First-principles data

Formula & System & Method & Remark & Result \\
\hline
RhCl3 adsorbed on the Rh(100) surface & - & detailed balance with unit sticking on RPBE//rev-vdW-DF2 & the same calculation in rev-vdW-DF2 missed its lab check on binding energies; a pose with a barely broken bond is lower; some starts fell apart, so it may be short-lived & log10 of the rate constant for desorption in s⁻¹ at 200 °C -17.9; log10 of the rate constant for desorption in s⁻¹ at 300 °C -11.5; log10 of the rate constant for desorption in s⁻¹ at 400 °C -7.1 \\
otherwise clean InP(111)A-2×2 & reaction H* + H* → H2(g) (recombinative desorption) at two bonded surface atoms (In-H and P-H), 1.80 nm² cell & r2SCAN+rVV10 & - & q$_{B}$(reacting In, TS) 0.94 e; q$_{B}$(reacting P, TS) -0.72 e \\
beta-gallium oxide & Fe-C pair (Fe$_{Ga}$–C$_{O}$), lowest-energy structure taken separately for each charge & r2SCAN & the pair may not be bound; not checked against measurements & (-/0) acceptor level above the valence band 2.26 eV; pressure coefficient of ε(0/-1) − E$_{V}$ 1 meV/GPa; pressure coefficient of the depth of the (0/-1) charge transition level below the conduction band edge 44 meV/GPa \\
the aqueous cleavage of the Si-O bond of SiF3-OSiH3 (a cluster model of SiO2) by water & no further explicit waters, etchant at 1 mol/L, associative path & ωB97M-V/C-PCM//B3LYP-D4 & this method missed its lab check & ΔG‡ at 25 °C (maximum rise in G from the reactants or any prior minimum) 112.8 kJ mol⁻¹; log10 of the Eyring rate constant per bond (s⁻¹) in pure water at 25 °C -7.0 \\
self-trapped holes (a peroxide at charge +2) in amorphous In-Ga oxide (In:Ga = 1:5) & on atoms within a few angstroms of one oxygen site at the valence band top, originally bonded to gallium at 1.85 and 1.90 Å and indium at 2.23 Å & DD-PBE0 & a learned potential made the glass; not checked against measurements, and a related check on crystals missed; a single hole may be bound too weakly; one site in one model & defect correlation energy U_eff -0.66 eV \\
α-cristobalite SiO$_{2}$(101) surface with 4.9 single silanol groups per nm² & Mo atom (in Cl3HMoO2; bonded to 2 O and 3 Cl, and to O of the surface) of the adsorbed product of the step O-MoCl4* + H2O2 → O-MoCl3(OOH)* + HCl (earlier: MoCl5 binds at O-H and loses Cl as HCl), adsorbate coverage of 0.61 per nm² & HSE06 ΔSCF on r2SCAN+rVV10 geometries & not checked against measurements; the product may have lower forms; about the mean of a spin-split line; functionals disagree widely; less sure for a transition metal in a compound & Mo 3d5/2 chemical shift relative to Mo bonded to 6 C in gas-phase hexacarbonylmolybdenum(0) 4.25 eV \\
baddeleyite (zirconia) & F-La pair (F$_{i}$–La$_{Zr}$), defect charge of -2 & r2SCAN & such values missed their lab check & initial-state O 1s core-level shift ΔE$_{B}$ with respect to the perfect crystal for the atom at 2.0 Å from the defect centre -0.90 eV; initial-state O 1s core-level shift ΔE$_{B}$ with respect to the perfect crystal for the atom at 2.1 Å from the defect centre -0.72 eV; initial-state O 1s BE shift vs. pristine bulk (one atom at 2.7 Å from the defect center, lower-valued of 2 distinct environments there) -0.53 eV; initial-state O 1s core-level binding energy shift relative to the pristine crystal for an atom 2.7 Å from the defect center (higher value of 2 inequivalent site types at that distance) -0.44 eV; initial-state O 1s core-level shift ΔE$_{B}$ with respect to the perfect crystal for the atom at 2.9 Å from the defect centre -0.41 eV; initial-state O 1s BE shift vs. pristine bulk (one atom at 3.0 Å from the defect center, lower-valued of 2 distinct environments there) -0.37 eV \\
clean tetragonal SrTiO$_{3}$(001) with SrO as the outermost layer & etch step SF4(g) → F (on 2 Sr) + F (on 3 Sr and 1 Ti) + SF2 (on 2 O and 2 Sr), with the surface's Ti-O, Sr-O and Sr-O parted (SF4 breaking its S-F bond), 1.21 nm² supercell & r2SCAN+rVV10 & the path starts from an adduct; the saddle covers only a later part of the step & zero-point energy correction to the activation barrier, measured from the initial state of the path -0.01 eV \\
P-for-Ta substitution in amorphous Ru$_{50}$Ta$_{50}$ & arithmetic mean over sites & RPBE on r2SCAN geometries & not checked against measurements; a learned potential made the glass; only 2 sites gave a value & substitutional energy with respect to bulk phosphorus and bulk tantalum 0.06 eV \\
amorphous organosilicate dielectric (SiCOH) with a CH$_{2}$ bridge fraction of 0.25 (model composition Si$_{32}$C$_{16}$O$_{48}$H$_{32}$) & reaction Si-C + CH3OH → Si-OCH3 + H-C of one molecule with one Si-C bond, in the reacted structure, from one site chosen for its low-lying saddle point, scissile bond 1.86 Å, target Si with a first shell of 3 O and 1 C, leaving C with 2 H and 2 Si at 110°, 110° and 112° to the scissile bond & r2SCAN+rVV10 & the glass is a bond-switching model & net atomic charge on the attacked Si (Bader) 3.26 e; net atomic charge of the leaving C from Bader analysis -0.69 e; Bader charge on the O atom of the molecule -1.41 e; Bader charge q(H) of the transferred atom 0.04 e \\
aqueous H$_{2}$O$_{2}$ with NH$_{3}$ oxidizing the Ge-Ge bond of the germanium model cluster Ge(OH)$_{3}$-GeH$_{3}$ & 3 additional explicit water molecules, 1 M preassociated etchant, stepwise oxidation & ωB97M-V/C-PCM//B3LYP-D4 & this method missed its lab check; the change with temperature is unreliable; probably too high, as this functional overestimates saddles with a long O-O bond; ωB97M-V's barriers for Ge and SiGe are far above those from measured etch rates & log10 k (Eyring, per bond, k in s⁻¹, 80 °C, 1 M preassociated etchant) -3.8 \\
Co monomer on Ru(0001) with a quarter of the first-layer atoms replaced by Ti & - & transition-state theory on RPBE with r2SCAN+rVV10's prefactor & not checked against measurements; the added element's arrangement is assumed & adatom hop rate per path along the easy diffusion direction at 25 °C 350 s⁻¹; adatom hop rate per path along the easy diffusion direction at 100 °C 36000 s⁻¹; adatom hop rate per path along the easy diffusion direction at 250 °C 7.2e+06 s⁻¹; adatom hop rate per path along the easy diffusion direction at 400 °C 1.3e+08 s⁻¹ \\